Q: What does PET-OMat-S (machine-learned potential) give for the Fe-Co compound FeCo2 in I4/mmm?
A: The atomic volume is 11.2 Å3/atom.

Q: What does PBE+D3 give for the wurtzite InN(11-20) surface (3.6 Å thick film) (remark: doubtful: it includes the strain energy of another functional's geometry)?
A: The specific surface energy is 1.26 J/m2.